The (111) face of Ca$_{2}$Ru$_{3}$O$_{8}$ (calcium ruthenium oxide) (C2/m) was studied in DFT-r2SCAN, where its surface energy equals 1.04 J/m².
Within r2SCAN+rVV10, the (010) surface of Y3InTe2 (Immm) is found to have a surface energy of 0.73 J/m².
The (015) face of Co-Ni compound CoNi$_{2}$ (Immm) was studied in DFT-r2SCAN, where its surface energy equals 2.47 J/m².
The (11-1) face of Hf$_{8}$ON$_{2}$ (C2/m) was studied in DFT-r2SCAN, where its surface energy equals 2.23 J/m².
Within r2SCAN+rVV10, the (001) face of BaHfN$_{2}$ (barium hafnium nitride) (P4/nmm) is found to have a surface energy of 0.73 J/m².
Within DFT-r2SCAN, the (101) surface of MnIrO4 (I41md) (remark: may be polar) is found to have a surface energy of 1.88 J/m².
Within r2SCAN+rVV10, the (001) surface of Cu2CdSnTe3S (Cm) is found to have a surface energy of 0.42 J/m².
Within DFT-r2SCAN, the (011) face of CuMnTiS$_{4}$ (copper manganese titanium sulfide) (Imma) is found to have a surface energy of 0.60 J/m².
Within DFT-r2SCAN, the (011) face of zinc silicate phase III is found to have a surface energy of 0.88 J/m².
Within DFT-r2SCAN, the (510) face of CuHgInTe$_{3}$ (copper mercury indium telluride) (C222$_{1}$) is found to have a surface energy of 0.30 J/m².
The (101) face of Ba-Ca-Sn compound BaCaSn (Pnma) was studied in DFT-r2SCAN, where its surface energy equals 0.57 J/m².
Within r2SCAN+rVV10, the (0001) face of potassium lanthanum sulfide (KLaS$_{2}$) (R-3m) is found to have a surface energy of 0.60 J/m².
Within r2SCAN+rVV10, the (010) face of InSiS$_{3}$ (P1) is found to have a surface energy of 0.48 J/m².
Within DFT-r2SCAN, the (102) face of AcAgSe$_{2}$ (actinium silver selenide) (P2$_{1}$/c) is found to have a surface energy of 0.48 J/m².
Within DFT-r2SCAN, the (101) face of Hf$_{4}$AlP (hafnium aluminum phosphide) (P4/mcc) is found to have a surface energy of 2.05 J/m².
Within DFT-PBEsol, the (120) face of orthorhombic nickel diselenide (no spin) is found to have a surface energy of 0.35 J/m².
Within DFT-r2SCAN, the (100) face of Lu$_{2}$Mo$_{4}$O$_{15}$ (lutetium molybdenum oxide) (P2$_{1}$/c) (remark: may be polar) is found to have a surface energy of 0.83 J/m².
Within r2SCAN+rVV10, the (041) surface of CsNdMnS3 (Cmcm) is found to have a surface energy of 0.53 J/m².
The (111) face of Sr$_{2}$LuBiO$_{6}$ (strontium lutetium bismuth oxide) (P2$_{1}$/c) was studied in r2SCAN+rVV10, where its surface energy equals 1.45 J/m².
Within DFT-r2SCAN, the (311) surface of ZnCo2O4 (Fd-3m) (no spin) (remark: may be polar) is found to have a surface energy of 2.15 J/m².
Within DFT-r2SCAN, the (11-21) surface of ScRuGe (P-62m) is found to have a surface energy of 1.80 J/m².
The (010) face of lithium ditungstate (Li$_{2}$W$_{2}$O$_{7}$) (P-1) was studied in DFT-r2SCAN, where its surface energy equals 0.40 J/m².
The (001) face of Sc-Mg-Ag compound Sc$_{4}$MgAg$_{3}$ (Pmmm) was studied in DFT-r2SCAN, where its surface energy equals 1.20 J/m².
Within DFT-r2SCAN, the (110) face of Zr$_{2}$Sb (zirconium antimonide) (I4/mmm) is found to have a surface energy of 1.38 J/m².